formula & symmetry & system & functional & remark & mean outward shift of the defect site's first shell of neighbours [Å] & largest shift of a host atom [Å] \\
\hline
4H-Ag & P63/mmc & neutral Ag vacancy (site 2 of 2), 36-atom cell & PBEsol & - & -0.027 & 0.028 \\
trigonal AlAsGaN & P3m1, No. 156 & neutral Al-on-Ga antisite defect, calculated in a cell of 36 atoms & PBE & - & -0.027 & 0.041 \\
trigonal Hf2Se6Zr & P-3m1, No. 164 & neutral vacant Se site (site 1 of 3), calculated in a cell of 36 atoms & PBE+D3(BJ) & - & 0.054 & 0.054 \\
monoclinic BiSb3Se3Te3 & Cm, No. 8 & neutral vacant Sb site (site 3 of 3), calculated in a cell of 30 atoms & rev-vdW-DF2 & - & 0.117 & 0.214 \\
orthorhombic N4Ti5Zr3 & Amm2, No. 38 & neutral Ti-on-Zr antisite defect (site 2 of 3), calculated in a cell of 24 atoms & PBEsol & - & -0.084 & 0.104 \\
hexagonal N3Nb2Ta & P-6m2, No. 187 & neutral Nb-on-Ta antisite defect, calculated in a cell of 24 atoms & PBEsol & - & 0.008 & 0.009 \\
monoclinic O9Pb3Ti2Zr & Cm, No. 8 & neutral Zr-on-Ti antisite defect (5-fold site), calculated in a cell of 30 atoms & PBEsol & - & 0.105 & 0.323 \\
Si2GeN4 & P1 & neutral Si vacancy (site 8 of 8), 28-atom cell & r²SCAN & - & 0.097 & 0.250 \\
In2GaAlSb4 & P1 & neutral Al vacancy, 32-atom cell & r²SCAN & - & -0.261 & 0.339 \\
monoclinic CsH2O4P & P21/m, No. 11 & neutral vacant Cs site, calculated in a cell of 32 atoms & r²SCAN & doubtful: the cell's symmetry or starting geometry may have kept it from a lower structure & -0.026 & 0.247 \\
trigonal NbS3TeW & P3m1, No. 156 & neutral vacant Te site, biaxial ε∥ = +0.8%, (0001) plane in the ordered lattice's basis, cell size 24 atoms & rev-vdW-DF2 & - & -0.089 & 0.113 \\
BP & I-4m2 & neutral P-on-B antisite, under +1.5% of biaxial strain in the (001) plane, 32-atom cell & PBE & - & 0.231 & 0.231 \\